Task: estimate the DFT-PBEsol result for monoclinic ZnSbTe2Cl (No. 12).
Answer: θ_D from the mean sound velocity 168.2 K and directional harmonic mean hole mass ⟨1/m_h*⟩⁻¹ 0.295 m_0

Q: What does DD-r2SCANH give for P_C (next to 1 H) in monoclinic ZnC4H2O4 (No. 15) (substituted fraction x = 1/16) (remark: doubtful)?
A: The calculated widest band gap in the vicinity of the Fermi level is 4.705 eV.

Q: What does mBEEF give for Sn substituting for Sb (site 1 of 3) in In5GaP3Sb3 (P3m1) (1 in 9) (remark: doubtful: it includes the strain energy of another functional's geometry)?
A: The substitution energy is 0.8 eV.

Task: estimate the DFT-r2SCAN result for V_H^{0} (site 1 of 2) in monoclinic Cs5H4Br (No. 12) (relative to the pure elements, supercell of 30 atoms).
Answer: defect formation enthalpy ΔH_f 0.8 eV